Computed values

BN$_{2}$Sb (P3m1, No. 156), Se atom occupying a N lattice site (site 2 of 4), 25% Se doping | rev-vdW-DF2 | density of states N(E) averaged over approximately E$_{F}$ ± 0.4 eV: 0.168 states/eV per atom
CV$_{2}$ (P$\bar{3}$m1, No. 164), neutral vanadium monovacancy, +2.25% biaxial strain in the (0001) plane, 27-atom supercell | PBE | density of states N(E) averaged over approximately E$_{F}$ ± 0.4 eV: 0.747 states/eV per atom
C$_{2}$NbTa (P4/mmm, No. 123), Ti atom occupying a Nb lattice site, site fraction 1/8 | rev-vdW-DF2 | density of states N(E) averaged over approximately E$_{F}$ ± 0.4 eV: 0.344 states/eV per atom
Si$_{4}$TaTi$_{3}$ (Fmmm, No. 69) | PBE | density of states N(E) averaged over approximately E$_{F}$ ± 0.4 eV: 0.603 states/eV per atom | energy relative to the composition-weighted average of TiSi and TaSi in their Cmmm forms: 3.106 meV/atom